Calculated properties

According to PET-OMat-S (machine-learned potential), cubic WMn2Si in #225 has an atomic volume of 12.2 A^3/atom.